compound  symmetry  case  functional  remark  ΔE_f [eV]
monoclinic Sn3Ge5Si4  Cm  Va_Ge⁰ defect (site 3 of 5), relative to the pure elements, supercell of 36 atoms  r2SCAN  doubtful  1.87